First-principles data

Compound; Space group; System; Theory; Remark; Result
cubic BN; -; vanadium dopant on a boron site, net spin 0 μB at charge +2 and 1 μB at charge +1; DFT (r2SCAN); -; "mass-weighted lattice relaxation ΔQ between the +2 and +1 charge states 0.52 amu^½ Å; maximum atomic displacement between charge states +2 and +1 0.04 Å"
SiO2/Si3N4 interface; -; "Si atom (bonded to 1 O at 1.71 Å, 3 N at 1.75 to 1.81 Å and 1 Se at 2.44 Å; bonded to the added Se; 2.0 Å into the amorphous Si3N4 from the interface) at an N dangling bond (backed by two Si) with Se in place of the N (charge -2; 3.7 Å into the amorphous Si3N4 from the interface) in a stack"; PBEsol ΔSCF on HSE06 geometries; "atoms' shifts narrowly missed their lab check; one small model of the interface; atoms move off their sites; the frozen core made Si's shifts 12% too large in test molecules"; "Si 2p binding energy shift relative to the average inside the defect-free amorphous Si3N4 -1.47 eV; initial-state contribution to the Si 2p core-level shift relative to the mean line position inside defect-free amorphous Si3N4 -1.41 eV; Si 2p CLS, screening part (ref. mean line inside defect-free a-Si3N4) -0.06 eV"
InGaZnO4 (amorphous); -; "O atom (bonded to 3 In and 1 Zn; 2.33 Å from the defect) at an O vacancy holding one H (charge -1; as H on metal; the missing O was bonded to 3 In; nearest metals In at 1.7 Å, In at 1.8 Å, In at 2.2 Å, Zn at 3.1 Å and In at 3.2 Å)"; LAK on r²SCAN geometries; "such values missed their lab check; a learned potential made the glass; it may ionize in a larger cell; metals trap two of the electrons, and in HSE06 such forms are almost never as stable as charge +1"; ¹⁷O NMR quadrupolar coupling parameter C_Q -2.30 MHz
ordered ZnSe0.25S0.75; P-43m; cobalt in an interstitial position, an ordered alloy; r²SCAN with HSE06 band edges; "a lower state may be missing; less sure for a partly filled d or f shell; the host's gap may be too narrow"; "(+/2+) charge transition level above the VBM 0.62 eV; (+/2+) charge transition level below the CBM 2.41 eV; (0/+) charge transition level above the VBM 2.71 eV; (0/+) charge transition level below the CBM 0.32 eV"
decomposition of adsorbed SiCl2OCH3 to adsorbed SiClOCH3 and adsorbed Cl on silicon-terminated HfSi(210) (indexed with b < c < a); -; -; rev-vdW-DF2; -; "length of the breaking Si-Cl bond in the transition state 2.79 Å; magnitude of the TS imaginary frequency with the slab atoms held fixed 89 cm^-1; q_ads(TS), net Bader charge -0.90 e; ZPE difference between transition state and initial state -0.01 eV"
Cr on Mo's site beside an adatom of H in free-standing monolayer 2H-MoSe2; -; -; r²SCAN+rVV10; "the same atoms are lower as another defect; a lower bound, as the guest's own compounds aren't counted; not checked against measurements"; "charge-neutral defect formation energy for molybdenum-rich growth, with chromium from the body-centered cubic metal and hydrogen from H2 gas 1.89 eV; charge-neutral defect formation energy for selenium-rich growth, with chromium from the body-centered cubic metal and hydrogen from H2 gas -0.15 eV"
the gas-phase oxidative addition Ir(CH2CHCH2)(CO)2 + CH3CH2I → Ir(CH2CHCH2)(C2H5)I(CO)2; -; -; PW6B95-D3(BJ)//ωB97X-D3(BJ); "the same calculation in ωB97M-V missed its lab check on transition metals' reaction enthalpies; the path may end in a higher isomer of the product"; heat of reaction ΔH at 298 K -76.8 kJ mol⁻¹
bare hexagonal La2O3(0001); -; etch step CHF3(g) → CHF2 (on 1 La and 1 O) + F (on 3 La), with the surface's La-O formed (CHF3 breaking its C-F bond), 1.20 nm² cell; r²SCAN+rVV10; charges from the smooth valence density; "total Bader charge of the gas-derived atoms at the transition state -0.29 e; combined Bader charge of the atoms originally in the gas phase, with the products still adsorbed -0.30 e"
wurtzite GaN; P63mc; S on N's site next to a vacancy of Ga, charge -1, spin 1/2, about C1 symmetry, nucleus: Ga with 4 N at 1.92 to 1.95 Å, 1.94 Å from the atom with the most spin; DD-PBE0 on HSE06 geometries; the isotropic part lacks core polarization; "Fermi contact term for ⁶⁹Ga -92.9 MHz; b(⁶⁹Ga) (axial hf term, A∥ = a + 2b) 3.36 MHz"
wurtzite ZnO(10-10) face after fluorination to 11.9 F atoms per nm²; -; "surface Zn atom (bonded to O and 2 F, and to 2 F of the adsorbate; 2.6 Å below the adsorbate-free surface's top heavy atom) beside intact adsorbed MoF6, coverage 0.75 per nm²"; PBEsol ΔSCF on r²SCAN+rVV10 geometries; "its lab check passed, but had no case like this; the surface is metastable, as it has a lower form; partly dissociated, with a bond stretched by over 18%; at best metastable, as a reacted form is lower; a bond of the surface opens"; ΔBE(Zn 2p3/2) vs. the substrate peak 1.02 eV
amorphous In-Ga-Zn-O (In:Ga:Zn = 2:1:2); -; "Zn atom (bonded to 5 O; 2.63 Å from the defect) at interstitial H (charge -1; as a hydroxyl; nearest metals In at 2.6 Å, Zn at 2.6 Å, Zn at 2.6 Å, In at 2.7 Å and In at 2.8 Å)"; DFT (r2SCAN); "not checked against measurements; a learned potential made the glass; it may ionize in a larger cell; metals trap two of the electrons, and in HSE06 such forms are almost never as stable as charge +1; without the cell's charged background, about 0.2 eV higher per unit of positive charge; with the core hole its sign may differ"; "Zn 1s BE shift (initial state only) vs. mean Zn BE of the defect-free film -0.12 eV; initial-state ΔBE(Zn 1s) vs. the same atom without the defect -0.02 eV"
(-111)-oriented monoclinic HfO2 after surface hydroxylation (2.3 × 10¹⁴ terminal and 2.3 × 10¹⁴ bridging OH groups/cm²); -; "Cl atom (bonded to Hf of the surface; accepting an H bond from O) of reacted SiMeCl3 (split into CH3Cl2Si (on Hf and O) and Cl (on Hf)), coverage 0.76 per nm²"; PBEsol ΔSCF on r²SCAN+rVV10 geometries; "its lab check passed, but had no case like this; other products may be lower"; Cl 2p3/2 binding energy (referenced to the vacuum level of the adsorbate-free surface, calibrated to one measured line) 202.95 eV